Calculated properties

1. CF₃COOH adsorbed on a bare CoSi₂(111) slab with a Si-Co-Si surface trilayer, coverage 0.91 per nm², reacted: split into OH (on Co and Si) and C2OF3 (on Co and Si), 1 C-O bond opened: r²SCAN+rVV10 (remark: not checked against measurements; other products may be lower) reaction energy for chemisorption from the gas, with reaction at the surface (negative = exothermic) -2.16 eV
2. MFM capacitor at V = 0 (film: Pca21 Hf₀.₅Zr₀.₅O₂ (001), both electrodes: TiN (111) with Ti termination), 10 cation layers, ordered alloy, rock-salt TiN strained to match the film, abrupt interfaces, single domain, polarization referenced to cubic fluorite: RPBE on r²SCAN+rVV10 geometries (remark: the same calculation in r2SCAN+rVV10 missed its lab check; includes any change in the interface's bonding) ferroelectric modulation of the electron barrier height (polarisation away from minus towards the electrode) 0.31 eV
3. gas-phase reaction Hf(OMe)4(py) → Hf(OMe)4 + pyridine, py: pyridine: a collision-limit estimate on CCSD(T)//PBE0-D3(BJ) (remark: not checked against measurements) log10 of the upper limit to the high-pressure-limit rate constant (s⁻¹) at 200 °C 10.9, log10 of the upper limit to the high-pressure-limit rate constant (s⁻¹) at 300 °C 12.2, log10 of the upper limit to the high-pressure-limit rate constant (s⁻¹) at 400 °C 13.0
4. a-Al₂O₃ (7.2 OH/nm²), reaction O-H* + AlMe2(OiPr) → O-AlMe2* + iPrOH (AlMe2(OiPr) = isopropoxodimethylaluminium) at a full inhibitor layer of acetylacetone (enol) (bound by Hacac + OH* → C5H7O2* + H2O; 3.6 per nm²), less one molecule per cell,, 1.11 nm² supercell: HSE06-D3(BJ)//r²SCAN+rVV10 (remark: not checked against measurements; from a constrained structure, not a true saddle; one patch of a glass that a learned potential made; the slab has a lower form) ΔE‡ relative to the separated reactants -0.74 eV, surface reaction barrier starting from the adsorbed state 0.61 eV, shift of the transition-state energy by the inhibitor, inhibited less uninhibited surface, each at its best site 1.67 eV
5. CNH adsorbed on Mo/N-terminated β-Mo2N(001): rev-vdW-DF2 (remark: the program warned about an electronic state) minimum adsorbate–surface C–Mo distance 2.14 Å, minimum adsorbate–surface N–Mo distance 2.22 Å, d_C–N of the adsorbed species 1.37 Å, d_N–H of the adsorbed species 1.02 Å
6. gas-phase elimination of an atomic chlorine anion from CoCl(CO)₂⁻ to leave Co(CO)₂: ωB97M-V//ωB97X-D3(BJ) (remark: not checked against measurements; the double hybrid and the other functionals disagree; unsure, as CCSD(T) disagrees; spin-contaminated) D(0 K) 1.91 eV
7. the gas-phase ion-pair formation e⁻ + ScCl3(PH3) → ScCl2(PH3)⁺ + Cl⁻ + e⁻: B2GP-PLYP-D3(BJ)//ωB97X-D3(BJ) (remark: not checked against measurements) thermochemical onset at 0 K 8.06 eV
8. tetragonal magnesium difluoride, Mo substitutional on Mg (Mo_{Mg}): DD-RSH-CAM d_min(Mo–F), q = +4 1.83 Å, molybdenum displacement from the lattice site in the +4 charge state 0.83 Å, d_min(Mo–F), q = +3 1.81 Å, molybdenum displacement from the lattice site in the +3 charge state 0.01 Å, d_min(Mo–F), q = +2 1.91 Å, molybdenum displacement from the lattice site in the +2 charge state 0.00 Å
9. amorphous Ga-Zn-O with Ga:Zn = 1:1, O atom (bonded to 2 Ga and 1 Zn at 1.86 to 1.96 Å) (the lower in coupling of 2 such), no defects, quench #1: HSE06 on r²SCAN geometries (remark: such values missed their lab check; a learned potential made the glass) C_Q (e²qQ/h) of ¹⁷O 6.25 MHz
10. (010)-oriented monoclinic HfO₂ between two (001)-oriented TiN electrodes with O added at an areal density of 3.7 nm⁻², Hf atom (bonded to 7 O at 2.16 to 2.30 Å and 1 C at 2.25 Å; bonded to the added C; 3.1 Å into the monoclinic HfO2(010) from the electrode's outer plane) at C on O's site (2.2 Å into the monoclinic HfO2(010) from the electrode's outer plane) in a stack: r²SCAN ΔSCF (remark: atoms' shifts narrowly missed their lab check; one small model of the interface; the oxide's binding energies are probably too high) ΔBE (Hf 4f, Fermi-referenced solid minus vacuum-referenced HfF₄ gas) -8.60 eV
11. 0.25 ML O(hcp)/Ru(0001)-(2×2), surface O atom (bonded to Ru, and to B of the adsorbate; 0.9 Å above the adsorbate-free surface's top heavy atom) beside reacted BH3 (split into BH2 (on O and Ru) and H (on Ru)), 0.99 nm⁻² coverage: r²SCAN on r²SCAN+rVV10 geometries (remark: other products may be lower) initial-state Bader charge of O (no core hole) -1.31 e, q_Bader(O) with the core hole (hole charge included) -0.86 e
12. oxygen vacancy with 2 incorporated hydrogen atoms near the interface of amorphous HfO₂ on amorphous InGaZn₄O₇, within non-crystalline InGaZn₄O₇, 1.8 Å from interface no. 1: HSE06 (remark: one site in one model; one charge is only metastable; the glass itself may hold the carrier; the passivant doesn't stay bonded at the defect; its depth differs with its charge; this method missed its lab check) trap energy ET − EV for the +4/+2 transition, with respect to the a-InGaZn₄O₇ valence band 2.88 eV
13. Se-site-doped 2H-MoSe₂ (P63/mmc) with an atomic ratio As/(Se + As) of 2.08% (6.7×10²⁰ cm⁻³), layered bulk, neutral dopants in a periodic supercell, undoped r2SCAN+rVV10 lattice parameters, without SOC: r²SCAN on r²SCAN+rVV10 geometries (remark: the same calculation in HSE06 missed its lab check; the sampled k-points may miss some valleys) m*h,opt of the undoped host at matched carrier density with jellium compensation 1.00 m_0, ħω_p (unscreened, undoped host with jellium background, equal hole density) 0.961 eV
14. substrate-free ZrO₂ film 6 cation layers thick, cut parallel to the (100) plane of the monoclinic P21/c crystal, with 4 adsorbed H₂O per face in a 28 Å² surface unit cell: r²SCAN+rVV10 (remark: not checked against measurements; some molecules are loosely bound and turn easily; sensitive to the arrangement of H) relaxation of the metal-layer spacing d_1,2 compared with the bulk crystal (first layer on the side with the higher vacuum energy level) 0.0 %, relaxation of the metal-layer spacing d_2,3 compared with the bulk crystal (first layer on the side with the higher vacuum energy level) 0.0 %, relaxation of the metal-layer spacing d_3,4 compared with the bulk crystal (first layer on the side with the higher vacuum energy level) 0.1 %, relaxation of the metal-layer spacing d_4,5 compared with the bulk crystal (first layer on the side with the higher vacuum energy level) 0.0 %, relaxation of the metal-layer spacing d_5,6 compared with the bulk crystal (first layer on the side with the higher vacuum energy level) 0.0 %
15. amorphous In-Ga-Zn oxide (In:Ga:Zn = 1:1:4), O atom (neighbours Ga at 1.86 Å (which has 4 O), Zn at 1.96 Å (3 O), In at 2.09 Å (5 O); 2.67 Å from the defect) at an O vacancy (charge +1; the missing O was bonded to 1 In and 2 Zn; nearest metals Zn at 1.6 Å, Zn at 1.7 Å, Zn at 2.7 Å, In at 3.0 Å and In at 3.1 Å): r2SCAN (remark: a learned potential made the glass; it may ionize in a larger cell; this form is never the stable one in HSE06) s-like net spin within the atom's PAW radius 0.003 electrons, p-projected spin density integrated over the atomic PAW sphere 0.038 electrons
16. the gas-phase reaction Zr(OMe)3(OiPr) → Zr(OMe)2(OiPr) + OMe: PBE0-D3(BJ) (remark: not checked against measurements) bond dissociation enthalpy (BDE) at 298 K 447.8 kJ/mol, reaction entropy at a temperature of 298 K and a pressure of 1 bar 180 J/(mol K)
17. clean m-HfO₂(001), surface Hf atom (bonded to 6 O; 0.9 Å below the adsorbate-free surface's top heavy atom) beside reacted SiH4 (split into SiH3 (on Hf and O) and H (on Hf)), 0.95 nm⁻² coverage: r²SCAN on r²SCAN+rVV10 geometries (remark: the surface is metastable, as it has a lower form; other products may be lower) initial-state Bader charge of Hf (no core hole) 2.63 e, q_Bader(Hf) with the core hole (hole charge included) 2.77 e
18. monoclinic gallium sesquioxide, Mg–vacancy defect pair (Mg_{Ga}–V_{O}), q = +1, sites: O (4 Ga at 1.87–2.08 Å) and Ga (6 O at 1.94–2.08 Å): r2SCAN (remark: such values missed their lab check, which had only other elements) initial-state Ga 2p core-level binding-energy shift relative to the perfect crystal, averaged over 2 atoms 2.7 Å from the defect center 0.68 eV, initial-state Ga 2p core-level binding-energy shift relative to the perfect crystal, averaged over 2 atoms 3.2 Å from the defect center 0.13 eV, Ga 2p EB(defective) − EB(pristine) in the initial-state picture for an atom 3.5 Å from the defect centre 0.62 eV
19. dissociative ionization of gaseous (CH₂SiH₃)₂ by electron impact to give SiH₃CH₂CH₂ + SiH₃⁺ + 2 e⁻, parent molecule: 1,4-disilabutane: PBE0-D3(BJ)//ωB97X-D3(BJ) (remark: not checked against measurements) thermochemical onset at 0 K 11.57 eV
20. gaseous Mn(allyl)2, name: bis(allyl)manganese: ωB97M-V//ωB97X-D3(BJ) (remark: a ground state's spin is unsure) proportion of Mn 3d character in the vertically ionised molecular orbital 70 %, proportion of C 2p character in the vertically ionised molecular orbital 22 %, proportion of Mn 4s character in the vertically ionised molecular orbital 4 %, root-mean-square (RMS) radius of the orbital from which the electron is removed in vertical ionization 1.4 Å
21. trimethylindium (TMI) on pristine AlN(10-10), coverage 1.08 per nm², reacted: split into InCH3 (on N) and 2 × CH3 (on Al), 2 In-C bonds opened: rev-vdW-DF2//r²SCAN+rVV10 (remark: not checked against measurements; other products may be lower) reaction energy for chemisorption from the gas, with reaction at the surface (negative = exothermic) -2.65 eV
22. amorphous InGaZnO_x (In/Ga/Zn molar ratio 3/2/1), O atom (bonded to 2 In, 1 Ga and 1 Zn; 3.33 Å from the defect) at an O vacancy (charge 0; the missing O was bonded to 3 In and 1 Ga; nearest metals In at 1.4 Å, Ga at 2.1 Å, In at 2.3 Å, In at 2.6 Å and Zn at 3.3 Å): r2SCAN (remark: not checked against measurements; a learned potential made the glass; it may ionize in a larger cell; with the core hole its sign may differ) O 1s binding energy shift in the initial-state approximation, relative to the O mean in the pristine film 0.22 eV, initial-state oxygen 1s core-electron binding energy minus that of the same atom without the defect 0.06 eV
23. gas-phase reaction MoCl5 + SiH3NHSiH3 → Mo(N(SiH3)2)Cl4 + HCl, second reactant: a molecular model of an imide bridge; surface modeled: silicon nitride: r²SCAN-D4//ωB97X-D3(BJ) (ωB97X-V for some structures) (remark: not checked against measurements) 298 K activation enthalpy for the doublet channel measured from the separated-reactant asymptote 22.7 kJ/mol
24. clean W(110) surface, surface W atom (bonded to 10 W, and to O of the adsorbate; 0.1 Å above the adsorbate-free surface's top heavy atom; one of 2 alike) beside the adsorbed product of the step MoO2Cl2 → MoO2Cl* + Cl*, 0.88 nm⁻² coverage: r²SCAN ΔSCF on r²SCAN+rVV10 geometries (remark: its lab check passed, but had no case like this; the product may have lower forms) binding energy of the W 4f7/2 photoemission line (zero at the Fermi level, calibrated using one measured line) 31.55 eV, binding energy offset of the tungsten 4f7/2 photoemission peak from the substrate's own peak 0.16 eV, initial-state contribution to the W 4f7/2 core-level shift relative to the substrate peak 0.30 eV, final-state contribution to the W 4f7/2 core-level shift relative to the substrate peak -0.14 eV
25. O-deficient t-Hf₀.₅Zr₀.₅O₂ (P42/nmc) with 1.56% of O sites vacant and uncompensated, epitaxial constraint: polar phase (111), biaxial strain -2%, orientation of lowest energy for this phase, 1 SQS, Hf₁₆Zr₁₆O₆₃: r²SCAN+rVV10 (remark: the tetragonal cell is distorted, and is tetragonal only on average) effective number of nearest neighbors of Hf 6.3, mean interatomic distance from Hf to its bonded neighbors 2.121 Å, effective number of nearest neighbors of Zr 6.1, mean interatomic distance from Zr to its bonded neighbors 2.132 Å, effective number of nearest neighbors of O 3.2, mean interatomic distance from O to its bonded neighbors 2.129 Å
26. the gas-phase dissociative ionization e⁻ + PbO → Pb⁺ + O + 2 e⁻: PBE0-D3(BJ)//ωB97X-D3(BJ) (remark: not checked against measurements) thermochemical onset at 0 K 10.85 eV
27. gas-phase protolysis Ir(EtCp)(chd) + CH3OH → Ir(CH3O)(chd) + EtCpH, EtCpH: 1-ethylcyclopentadiene, chd: 1,3-cyclohexadiene: PBE0-D3(BJ)//ωB97X-D3(BJ) (remark: the same calculation in ωB97M-V missed its lab check on transition metals' reaction enthalpies) 298 K reaction enthalpy 174.8 kJ/mol
28. wurtzite GaN (P63mc), vacancy of N next to interstitial H, charge +1, spin 1/2, about Cs symmetry, nucleus: H with 2 Ga at 1.79 Å, part of the defect, 2.5 Å from the atom with the most spin: HSE06 (remark: this charge is never the stable one) ¹H principal hyperfine coupling constant (smallest in magnitude) 109 MHz, middle principal ¹H HFC value by magnitude 112 MHz, largest-magnitude eigenvalue of A(¹H) 130 MHz
29. amorphous In-Ga-Zn oxide (In:Ga:Zn = 1:2:1), O atom (neighbours Ga at 1.85 Å (which has 4 O), Ga at 1.88 Å (4 O), Zn at 2.05 Å (5 O); 2.89 Å from the defect) at an O vacancy holding one H (charge 0; as H on metal; the missing O was bonded to 1 In and 2 Ga; nearest metals In at 1.7 Å, Ga at 1.8 Å, In at 2.7 Å, Ga at 2.8 Å and Ga at 3.3 Å): r2SCAN (remark: not checked against measurements; a learned potential made the glass; it may ionize in a larger cell; this form is never the stable one in HSE06) contact hyperfine parameter for O-17 -98.0 MHz, ¹⁷O hyperfine coupling Axx (smallest-magnitude principal value) -87.0 MHz, intermediate-magnitude principal component of the oxygen-17 hyperfine interaction -87.0 MHz, ¹⁷O hyperfine coupling Azz (largest-magnitude principal value) -120 MHz
30. gas-phase dipolar dissociation e⁻ + TaCl₅(OH₂) → TaCl₅⁻ + H₂O⁺ + e⁻: ωB97M-V//ωB97X-D3(BJ) (remark: not checked against measurements) thermochemical onset at 0 K 10.49 eV
31. Rh(100) with one top-layer Rh atom replaced by W: r²SCAN+rVV10 on rescaled rev-vdW-DF2 geometries (remark: the same calculation in rev-vdW-DF2 missed its lab check on pure metals) E_f(W_Rh) with respect to solid W and Rh -0.08 eV, energy of the impurity at this site relative to the same kind of site 3.7 Å deep (negative means more stable here) 0.76 eV
32. Zn at the coincidence interface of Mo(110) with Al-terminated α-Al2O3(0001), one solute atom per 0.77 nm², matched at 11:4 surface cells, rotated by 7.1°, Al2O3 strained by 2.4% and -3.9%: RPBE (remark: the same calculation in r2SCAN missed its lab check; an idealized interface, with no sites tried inside the Al2O3; the cell's two interfaces act on each other across the thin layer) Rice-Wang strengthening energy per solute atom (positive = strengthening, negative = embrittling), solute remaining on the Mo surface -0.71 eV